Calculated properties

When NbVO5 (P-1) is calculated with SevenNet-0+D3(BJ) (machine-learned potential), the energy of mixing from Nb2O5 and V2O5 in the C2/c structure is 10.40 meV/atom.